r2SCAN+rVV10 gives the etch step *Mg + *OH + HCl(g) → *Mg-Cl + H2O(g) (HCl turning OH into H2O; once the site has reacted with 1 HCl) on bare MgO(100) (1.41 nm² cell) a length of the newly formed Mg–Cl bond in the product of 2.35 Å.